First-principles data

According to GGA-PBEsol, Ni2CuZn4 (I4/mmm) has a min. optical phonon freq. at Γ (imag. as negative) of 38.01 cm-1, a phonon resistivity ρph perpendicular to c at room temperature of 8.679 μΩ cm, a c-axis resistivity due to electron-phonon scattering at room temperature of 16.58 μΩ cm, a dimensionless electron–phonon coupling λel-ph of 0.286 and an average distance an electron travels between collisions at room temperature of 11.24 nm.

At the r²SCAN level, rhombohedral Ga3InBSb5 (R3m) shows a crystal density of 5.616 g/cc, an average distance from each atom to its closest neighbor of 2.566 angstrom, a lattice parameter along the a axis of 4.276 angstrom, a c-axis lattice parameter of 52.85 angstrom and a first-shell ⟨d⟩ at the Sb site of 2.630 angstrom.

At the vdW-DF2 level, CrMo3Ru2 (R-3m) (-1.2% biaxial strain in the (11-20) plane) shows an electronic density of states near the Fermi level (within about 0.2 eV) of 0.793 states/eV per atom, a ΔE vs. the undeformed cell of 5.115 meV/atom and an average in-plane stress (tensile positive) of -4.367 GPa.

At the PET-OMat-S (machine-learned potential) level, orthorhombic CrTi2Mo3V6 (Immm) shows a transverse elastic wave velocity in the polycrystal of 1.778 km/s and a Debye temperature ΘD from the average sound velocity of 247.9 K.

According to GGA-PBEsol, trigonal K2CsI3 (P-3m1) (remark: without LO-TO splitting) has a highest phonon wavenumber at q = 0 (without LO–TO splitting) of 123 cm-1.

At the r²SCAN level, orthorhombic MgRb2CsCl5 (Immm) shows a formation energy from the elements of -2.25 eV/atom.

According to optB88-vdW, orthorhombic GaAuTeSe (I212121) has a computed energy gap of 0.00 eV.

At the r²SCAN level, tetragonal Al2GaP2As (I-4m2) (+4.5% biaxial strain parallel to (001)) shows a (001) out-of-plane strain of -4.313 %.

According to GGA-PBEsol, orthorhombic SnGaZn2Au4La2 (C222) has an electronic density of states near the Fermi level (within about 0.4 eV) of 0.556 states/eV per atom, a frequency of the highest optical mode at Γ in the computed cell of 191.9 cm-1 and an alloy formation enthalpy from the I-4m2 parent compounds LaAu2ZnGa and LaAu2ZnSn of -0.061 meV/atom.

According to GGA-PBEsol, rhombohedral MoB3 (R-3m) (+0.8% biaxial strain parallel to (0001)) has an electronic density of states near the Fermi level (within about 0.2 eV) of 0.117 states/eV per atom, a ΔE vs. the undeformed cell of 2.166 meV/atom and an average in-plane stress (tensile positive) of 4.746 GPa.

According to rSCAN, cubic ZnPtHfMg (F-43m) ((001) in-plane biaxial strain of +1.5%, no out-of-plane cell relaxation) has an electronic density of states near the Fermi level (within about 0.2 eV) of 0.448 states/eV per atom and an average Fermi velocity of 4.622 10⁵ m/s.

At the GGA-PBEsol level, orthorhombic InPt2Al (Pmm2) shows a computed energy gap of 0.00 eV.

At the HSE03 level, rhombohedral ScLuN2 (R3m) shows a computed energy gap of 0.65 eV.

According to PBEsol+D3(BJ), rhombohedral MgTe (R3m) (-0.5% biaxial strain parallel to (0001)) has a ΔE vs. the undeformed cell of 0.311 meV/atom and an average in-plane stress (tensile positive) of -0.304 GPa.

At the PET-OMat-S (machine-learned potential) level, Ag2RbPS4 (I-42m) (remark: without LO-TO splitting) shows a highest phonon wavenumber at q = 0 (without LO–TO splitting) of 495 cm-1.

According to GGA-PBEsol, tetragonal Zr2N2O (I4/mmm) (remark: doubtful) has a c-axis phonon thermal conductivity κph at room temperature of 13.89 W/m-K.

According to BLYP, rhombohedral Sr2SSe (R3m) has a cell volume per atom of 31.1 Å³ per atom.

At the PET-MAD-S 1.6 (machine-learned potential) level, tetragonal ZnSrSi (I41md) (remark: without LO-TO splitting) shows a highest phonon wavenumber at q = 0 (without LO–TO splitting) of 287 cm-1.

According to HSE, tetragonal Pt3Mg2Ca (P4/mmm) has a bulk modulus of 113 GPa.

According to LDA, trigonal Sn4HfSe9Te (P3m1) has a cell volume per atom of 24.9 Å³ per atom.

According to r²SCAN, monoclinic ScYSeS (Cm) has a formation energy from the elements of -2.08 eV/atom.

At the GGA-PBEsol level, monoclinic Pt6Fe3ScZr2 (C2/m) shows a formation energy from the elements of -0.75 eV/atom.

At the HSE06+BSE level, cubic BN (F-43m) (+0.75% [110]/[001] shear strain) shows an index of refraction at 589 nm (excitons included) of 2.248. In experiments on unstrained BN (cubic, F-43m), the refractive index is 2.12.

According to r2SCAN50, MgZn2S3 (R3m) has a computed energy gap of 6.42 eV.